First-principles data

r²SCAN run on AlN [F-43m], cleavage on the (110) plane, cut between atomic planes 1.54 Å apart, with Al and N outermost on both sides (remark: not checked against measurements) finished: relaxed W_sep (1×1 cell, total for the two surfaces) = 5.08 J/m^2, unrelaxed work of separation (both surfaces combined) = 6.28 J/m^2, maximum traction under rigid separation = 45.8 GPa, opening δ at σ_max = 0.52 Å, unrelaxed cleavage energy per broken bond = 2.64 eV
RPBE on rescaled r2SCAN geometries run on Au (gold) [Fm-3m], cleavage fracture on (110) planes, interlayer spacing 1.46 Å at the cleavage plane (remark: not checked against measurements) finished: relaxed W_sep (1×1 cell, total for the two surfaces) = 1.364 J/m^2, unrelaxed work of separation (both surfaces combined) = 1.457 J/m^2, critical stress σc for rigid cleavage, estimated at the r²SCAN peak-stress opening = 10.3 GPa
PBEsol on rescaled r2SCAN geometries run on Ru (ruthenium) [P63/mmc], (0001) cleavage through a layer of substitutional Ta on Ru sites, 1 Ta per primitive in-plane unit cell (planar density 15.79 × 10¹⁴ cm⁻²), electrically neutral cell, fracture plane between layers originally 2.13 Å apart (remark: not checked against measurements; may be of another magnetic state) finished: Griffith work of fracture after relaxation (both fracture surfaces together) = 5.98 J/m^2
PBEsol on rescaled r2SCAN geometries run on Cu (copper) [Fm-3m], (111) cleavage through a layer of substitutional Bi on Cu sites, 6.03 Bi atoms/nm² (1 per 3 primitive surface cells), charge-neutral supercell, cleaved between atomic layers 2.06 Å apart (remark: not checked against measurements; the guests by themselves already part the crystal) finished: Griffith work of fracture after relaxation (both fracture surfaces together) = 1.118 J/m^2
HSE06 on r2SCAN geometries run on CdSe (cadmium selenide) [F-43m], cleavage fracture on (111) planes, stepped fracture surface, in-plane cell vectors of 8.67 and 8.67 Å at 60° to each other (remark: not checked against measurements; may depend on the slab's thickness) finished: Griffith work of fracture after relaxation (both fracture surfaces together, lowest-energy structure identified by r2SCAN) = 0.891 J/m^2
PBEsol on rescaled r2SCAN geometries run on BaF2 [Fm-3m], cleavage on the (100) plane, fluorite-type structure, with a stepped cut in a cell of 4.38 × 8.76 Å (remark: not checked against measurements) finished: Griffith work of fracture after relaxation (both fracture surfaces together, lowest-energy structure identified by r2SCAN) = 1.216 J/m^2
r²SCAN run on Rh (rhodium) [Fm-3m], (111) cleavage through a layer of substitutional Ir on Rh sites, 4.0 Ir atoms/nm² (1 per 4 primitive surface cells), charge-neutral supercell, cleaved between atomic layers 2.19 Å apart (remark: not checked against measurements) finished: Griffith work of fracture after relaxation (both fracture surfaces together) = 4.62 J/m^2
RPBE on rescaled PBEsol geometries run on Fe (iron) [Im-3m], (100) cleavage through a layer of substitutional Sn on Fe sites, 3.22 Sn atoms/nm² (1 per 4 primitive surface cells), charge-neutral supercell, cleaved between atomic layers 1.39 Å apart (remark: not checked against measurements) finished: Griffith work of fracture after relaxation (both fracture surfaces together) = 3.32 J/m^2
r2SCAN+rVV10 on r2SCAN geometries run on V (vanadium) [Im-3m], cleavage fracture on (100) planes, interlayer spacing 1.49 Å at the cleavage plane (remark: not checked against measurements; r2SCAN probably overstates the clean faces' magnetism) finished: relaxed W_sep (1×1 cell, total for the two surfaces) = 5.64 J/m^2, unrelaxed work of separation (both surfaces combined) = 5.82 J/m^2, critical stress σc for rigid cleavage, estimated at the r²SCAN peak-stress opening = 27.8 GPa
r²SCAN run on ZnS (zinc sulfide) [P63mc], cleavage fracture on (10-10) planes, wurtzite phase, interplanar distance 2.20 Å at the cut, each surface terminated by Zn and S (remark: not checked against measurements) finished: relaxed W_sep (1×1 cell, total for the two surfaces) = 1.004 J/m^2, unrelaxed work of separation (both surfaces combined) = 1.765 J/m^2, maximum traction under rigid separation = 12.9 GPa, opening δ at σ_max = 0.45 Å, unrelaxed cleavage energy per broken bond = 1.31 eV
r2SCAN+rVV10 on r2SCAN geometries run on BeSe [F-43m], cleavage on the (100) plane, with a stepped cut in a cell of 5.17 × 5.17 Å (remark: not checked against measurements; may depend on the slab's thickness) finished: Griffith work of fracture after relaxation (both fracture surfaces together, lowest-energy structure identified by r2SCAN) = 2.17 J/m^2
r2SCAN+rVV10 on r2SCAN geometries run on Pt2Si [I4/mmm], cleavage on the (001) plane, cut between atomic planes 1.49 Å apart, with Si outermost on one side and Pt on the other (remark: not checked against measurements) finished: relaxed W_sep (1×1 cell, total for the two surfaces) = 4.38 J/m^2, unrelaxed work of separation (both surfaces combined) = 4.55 J/m^2, critical stress σc for rigid cleavage, estimated at the r²SCAN peak-stress opening = 28.9 GPa
r²SCAN run on CuPd [Pm-3m], cleavage fracture on (110) planes, both surfaces Cu–Pd terminated, initial interplanar distance 2.11 Å at the cleavage plane (remark: not checked against measurements) finished: relaxed W_sep (1×1 cell, total for the two surfaces) = 3.26 J/m^2, unrelaxed work of separation (both surfaces combined) = 3.26 J/m^2, maximum traction under rigid separation = 23.2 GPa, opening δ at σ_max = 0.5 Å, unrelaxed cleavage energy per broken bond = 0.32 eV
r²SCAN run on TiGe2 (titanium digermanide) [Fddd], cleavage fracture on (001) planes, C54 cell with b < a < c, bulk layer spacing d = 2.19 Å at the cleavage plane, two mixed Ti–Ge surfaces (remark: not checked against measurements; the slab may have begun to change phase, so it may depend on the thickness) finished: relaxed W_sep (1×1 cell, total for the two surfaces) = 3.31 J/m^2